First-principles data

formula, space group, system, functional, n at 150 nm (for ħω < direct Eg), Δn at 150 nm (for hν < direct Eg)
Li4P2O7, P-1, "gap: G0W0, wavelength: 150, thickness: 500", "r²SCAN with independent particles and G0W0's gap, at 150 nm", 1.61, 0.014